{"compound": "NiCr2O4", "space_group": "I41/amd", "system": "Cu substituting for Ni, 1 in 4", "method": "DFT-LDA", "remark": "doubtful: it includes the strain energy of another functional's geometry", "substitution energy [eV]": -0.21}